Calculated properties

formula  space group  system  theory  lattice constant a [Å]  lattice constant c [Å]  density [g/cm³]  mean distance to the nearest neighbour [Å]  shortest distance from Si to its first shell of neighbours [Å]  longest distance from Si to its first shell of neighbours [Å]
Nb2WSi3C6  P3m1, trigonal  uniaxially strained by +2% along [1-100]  r2SCAN  3.229  16.32  6.003  1.954  1.904  1.958